Compound & Case & Method & Remark & Result \\
\hline
vacuum-separated ZrO$_{2}$ (111) slab containing 5 cation layers and constructed from the monoclinic structure (space group P21/c) & uncapped, biaxial strain: -3% & r2SCAN+rVV10 & not checked against measurements & mean Bader charge of the cations in cation layer 1, counted inward from the surface and averaged over the two faces 2.63 e; mean Bader charge of the cations in cation layer 2, counted inward from the surface and averaged over the two faces 2.67 e; mean Bader charge of the cations in cation layer 3, counted inward from the surface and averaged over the two faces 2.67 e \\
vacuum-separated HfO$_{2}$ (001) slab containing 6 cation layers and constructed from the monoclinic structure (space group P21/c) & 1 O replaced by 2 F apiece on each surface per 26 Å² cell & r2SCAN+rVV10 & not checked against measurements & mean Bader charge of the cations in cation layer 1, counted inward from the surface and averaged over the two faces 2.68 e; mean Bader charge of the cations in cation layer 2, counted inward from the surface and averaged over the two faces 2.65 e; mean Bader charge of the cations in cation layer 3, counted inward from the surface and averaged over the two faces 2.65 e \\
vacuum-separated Hf$_{0.5}$Zr$_{0.5}$O$_{2}$ (111) slab containing 5 cation layers and constructed from the monoclinic structure (space group P21/c) & Hf/Zr alternating plane by plane, lateral cell relaxed, areas of the unrelaxed cut, unpassivated & r2SCAN+rVV10 & not checked against measurements & mean Bader charge of the cations in cation layer 1, counted inward from the surface and averaged over the two faces 2.62 e; mean Bader charge of the cations in cation layer 2, counted inward from the surface and averaged over the two faces 2.66 e; mean Bader charge of the cations in cation layer 3, counted inward from the surface and averaged over the two faces 2.66 e \\
a free-standing (101) film of 4 cation layers cut from anatase (I41/amd) TiO2 & 2×1 cell, with 2 × (O replaced by NH) on each face per 39 Å² cell & r2SCAN+rVV10 & not checked against measurements & mean Bader charge of the cations in cation layer 1, counted inward from the surface and averaged over the two faces 2.26 e; mean Bader charge of the cations in cation layer 2, counted inward from the surface and averaged over the two faces 2.34 e \\